Simulation summary

Compound & Symmetry & Case & Method & Remark & θ$_{D}$ from elastic constants [K] & expt. \\
\hline
SnGe5N8 & Pm & - & PET-OMat-S (machine-learned potential) & - & 505.3 & - \\
Hf$_{2}$N$_{2}$Se & P-3m1 & keeping the Hf$_{2}$N$_{2}$S lattice & DFT (r2SCAN) & - & 425.4 & - \\
ordered AlP$_{0.125}$As$_{0.875}$ & Pm & - & PET-OMAD-S (machine-learned potential) & - & 378.5 & - \\
Co$_{3}$Ni$_{2}$Si$_{10}$ & C2/m & - & DFT (PBEsol) & - & 578.5 & - \\
Pb$_{2}$AlTaO$_{6}$ & P4/mmm & - & DFT (LDA) & - & 493.7 & - \\
ZrSn$_{3}$S$_{8}$ & R-3m & - & DFT (PBEsol) & - & 279.1 & - \\
PbNaO2 & P4/mmm & - & DFT (PBEsol) & - & 368.3 & - \\
AgAu$_{3}$O$_{2}$ & R-3m & - & AM05 & - & 120.2 & - \\
CsKCdSe$_{2}$ & P-4m2 & - & DFT (PBEsol) & - & 146.1 & - \\
TaIrO$_{4}$ & Cmmm & - & revPBE & - & 385.2 & - \\
ordered Sc$_{0.5}$In$_{0.5}$N & I4$_{1}$/amd & - & PET-MAD-S 1.6+D3(BJ) (machine-learned potential) & - & 627.9 & - \\
CuAu-I ordered In$_{0.5}$Ga$_{0.5}$As & P-4m2 & - & DFT (PBE) & doubtful & 261.9 & - \\
GaAl2As3 & P3m1 & - & SevenNet-0 (machine-learned potential) & - & 322.0 & - \\
PbGeSSe & Pmc21 & - & MACE-MPA-0 (machine-learned potential) & - & 165.2 & - \\
anatase (TiO$_{2}$) & - & - & PET-MAD-S 1.6 (machine-learned potential) & - & 547.3 & TiO2 (rutile, P42/mnm): Debye temperature = 726 K (derived from elastic constants) \\
PtTe$_{2}$ & P-3m1 & - & vdW-DF2 & doubtful: it relaxed to a cell whose proportions differ from the given one's by over 8% & 143.8 & - \\
ordered In$_{0.5}$Ga$_{0.5}$N & P3m1 & - & DFT (PBEsol) & - & 458.1 & - \\
Mg3ZnO4 & Pm-3m & - & MACE-MPA-0 (machine-learned potential) & - & 744.5 & - \\
HfZrSiGe & Pm & - & PET-OMAD-S (machine-learned potential) & - & 365.8 & - \\
ordered AgScTe$_{0.5}$Se$_{1.5}$ & Fmm2 & keeping the Ag$_{2}$In$_{2}$TeSe$_{3}$ lattice & DFT (r2SCAN) & - & 145.2 & - \\
Al$_{3}$NAs$_{2}$ & I-4m2 & - & PW91 & - & 451.9 & - \\
AgCd & P-6m2 & - & revPBE & - & 195.3 & - \\
ordered Rb$_{0.5}$Li$_{0.5}$H & P4/mmm & - & DFT (PBE) & - & 298.8 & - \\
MgCu2SiS4 & Pmn21 & - & DFT (PBE) & - & 367.5 & - \\